With DFT-r2SCAN, we obtain for monoclinic La$_4$IrPd (P2$_1$/m) an intraband plasma frequency of 3.05 eV, an RMS Fermi velocity of 3.22 ×10⁵ m/s, a ρ$_{0λ}$ product of 18.3 ×10⁻¹⁶ Ω m², a min. plasma freq. of 2.69 eV, an ω$_p$,max of 3.39 eV and a figure of merit ρλ along the optimal transport axis of 15.0 ×10⁻¹⁶ Ω m².